DFT results

RbCu4Cl7 (Pmn21, orthorhombic)
functional: r²SCAN+U+rVV10
Cu 3d partial density of states at the Fermi level per eV per Cu atom: 0.25
Cl 3p partial density of states at the Fermi level per eV per Cl atom: 0.082

MgTi3Pt4 (Pmma, orthorhombic)
functional: r²SCAN
Ti 3d partial density of states at the Fermi level per eV per Ti atom: 0.94
Pt 5d partial density of states at the Fermi level per eV per Pt atom: 0.19

BaTeSe (Imm2)
functional: r²SCAN+rVV10
Ba 5d partial density of states at the Fermi level per eV per Ba atom: 0.020
Te 5s partial density of states at the Fermi level per eV per Te atom: 0.009
Te 5p partial density of states at the Fermi level per eV per Te atom: 0.37
Se 4p partial density of states at the Fermi level per eV per Se atom: 0.16

TaFe4In (F-43m, cubic)
functional: r²SCAN
Ta 5d partial density of states at the Fermi level per eV per Ta atom: 0.41
Fe 3d partial density of states at the Fermi level per eV per Fe atom: 0.32
In 5s partial density of states at the Fermi level per eV per In atom: 0.027
In 5p partial density of states at the Fermi level per eV per In atom: 0.24

Mn3NiAl4 (P4/mmm, tetragonal)
functional: r²SCAN
Mn 3d partial density of states at the Fermi level per eV per Mn atom: 0.54
Ni 3d partial density of states at the Fermi level per eV per Ni atom: 0.43
Al 3p partial density of states at the Fermi level per eV per Al atom: 0.21

Y2Ru3Ga (P63/mmc, hexagonal)
functional: r²SCAN
Y 4d partial density of states at the Fermi level per eV per Y atom: 0.43
Ru 4d partial density of states at the Fermi level per eV per Ru atom: 0.61
Ga 4s partial density of states at the Fermi level per eV per Ga atom: 0.030
Ga 4p partial density of states at the Fermi level per eV per Ga atom: 0.33

Y5In2As (I4/mcm, tetragonal)
functional: r²SCAN
Y 4d partial density of states at the Fermi level per eV per Y atom: 0.81
In 5s partial density of states at the Fermi level per eV per In atom: 0.015
In 5p partial density of states at the Fermi level per eV per In atom: 0.20
As 4s partial density of states at the Fermi level per eV per As atom: 0.016
As 4p partial density of states at the Fermi level per eV per As atom: 0.058

Th3AlC3 (P4/mmm)
functional: r²SCAN
Th 6d partial density of states at the Fermi level per eV per Th atom: 0.24
Th 5f partial density of states at the Fermi level per eV per Th atom: 0.16
Al 3p partial density of states at the Fermi level per eV per Al atom: 0.23
C 2p partial density of states at the Fermi level per eV per C atom: 0.17

Mg2NbPt3Bi3 (Cc)
functional: r²SCAN
Nb 4d partial density of states at the Fermi level per eV per Nb atom: 0.26
Pt 5d partial density of states at the Fermi level per eV per Pt atom: 0.027
Bi 6s partial density of states at the Fermi level per eV per Bi atom: 0.011
Bi 6p partial density of states at the Fermi level per eV per Bi atom: 0.028

Ti2Fe (Cmcm)
functional: r²SCAN
Ti 3d partial density of states at the Fermi level per eV per Ti atom: 0.71
Fe 3d partial density of states at the Fermi level per eV per Fe atom: 0.38

ZrTaNb (Imma)
functional: r²SCAN
Zr 4d partial density of states at the Fermi level per eV per Zr atom: 1.76
Ta 5d partial density of states at the Fermi level per eV per Ta atom: 1.39
Nb 4d partial density of states at the Fermi level per eV per Nb atom: 1.32

Hf2Ni7 (C2/m)
functional: r²SCAN
Hf 5d partial density of states at the Fermi level per eV per Hf atom: 0.57
Ni 3d partial density of states at the Fermi level per eV per Ni atom: 0.72

Ca4Bi2Sb (I-42d, tetragonal)
functional: r²SCAN+rVV10
Ca 3d partial density of states at the Fermi level per eV per Ca atom: 0.30
Bi 6s partial density of states at the Fermi level per eV per Bi atom: 0.006
Bi 6p partial density of states at the Fermi level per eV per Bi atom: 1.27
Sb 5s partial density of states at the Fermi level per eV per Sb atom: 0.005
Sb 5p partial density of states at the Fermi level per eV per Sb atom: 0.87

CoNi15 (P4/mmm, tetragonal)
functional: r²SCAN
Co 3d partial density of states at the Fermi level per eV per Co atom: 0.89
Ni 3d partial density of states at the Fermi level per eV per Ni atom: 1.01

Ba6MgGa2 (Immm)
functional: r²SCAN
Ba 5d partial density of states at the Fermi level per eV per Ba atom: 0.59
Ga 4s partial density of states at the Fermi level per eV per Ga atom: 0.015
Ga 4p partial density of states at the Fermi level per eV per Ga atom: 0.94

Tm2Ni21B6 (Fm-3m, cubic)
functional: r²SCAN
Tm 5d partial density of states at the Fermi level per eV per Tm atom: 0.20
Ni 3d partial density of states at the Fermi level per eV per Ni atom: 0.57
B 2p partial density of states at the Fermi level per eV per B atom: 0.19

Co2FeSi (Fm-3m)
functional: r²SCAN
Co 3d partial density of states at the Fermi level per eV per Co atom: 0.099
Fe 3d partial density of states at the Fermi level per eV per Fe atom: 0.14
Si 3p partial density of states at the Fermi level per eV per Si atom: 0.19

Li5Sr2Ag5 (Pmmm, orthorhombic)
functional: r²SCAN
Sr 4d partial density of states at the Fermi level per eV per Sr atom: 0.66
Ag 4d partial density of states at the Fermi level per eV per Ag atom: 0.026

ZrMnPd6 (P4/mmm, tetragonal)
functional: r²SCAN
Zr 4d partial density of states at the Fermi level per eV per Zr atom: 0.55
Mn 3d partial density of states at the Fermi level per eV per Mn atom: 0.20
Pd 4d partial density of states at the Fermi level per eV per Pd atom: 0.52

Sc3Ag4Ge2 (P-62m)
functional: r²SCAN
Sc 3d partial density of states at the Fermi level per eV per Sc atom: 0.64
Ag 4d partial density of states at the Fermi level per eV per Ag atom: 0.053
Ge 4s partial density of states at the Fermi level per eV per Ge atom: 0.018
Ge 4p partial density of states at the Fermi level per eV per Ge atom: 0.20

ErCuAs2 (P4/nmm, tetragonal)
functional: r²SCAN
Er 5d partial density of states at the Fermi level per eV per Er atom: 0.13
Cu 3d partial density of states at the Fermi level per eV per Cu atom: 0.096
As 4s partial density of states at the Fermi level per eV per As atom: 0.023
As 4p partial density of states at the Fermi level per eV per As atom: 0.23

VMoRhIr (Pmmm, orthorhombic)
functional: r²SCAN
V 3d partial density of states at the Fermi level per eV per V atom: 1.09
Mo 4d partial density of states at the Fermi level per eV per Mo atom: 0.88
Rh 4d partial density of states at the Fermi level per eV per Rh atom: 0.41
Ir 5d partial density of states at the Fermi level per eV per Ir atom: 0.41

MnRhZnGa (F-43m)
functional: r²SCAN
Mn 3d partial density of states at the Fermi level per eV per Mn atom: 0.37
Rh 4d partial density of states at the Fermi level per eV per Rh atom: 0.50
Zn 3d partial density of states at the Fermi level per eV per Zn atom: 0.009
Ga 4s partial density of states at the Fermi level per eV per Ga atom: 0.041
Ga 4p partial density of states at the Fermi level per eV per Ga atom: 0.31

Ru2Sn13 (P-1, triclinic)
functional: r²SCAN
Ru 4d partial density of states at the Fermi level per eV per Ru atom: 0.56
Sn 5s partial density of states at the Fermi level per eV per Sn atom: 0.072
Sn 5p partial density of states at the Fermi level per eV per Sn atom: 0.28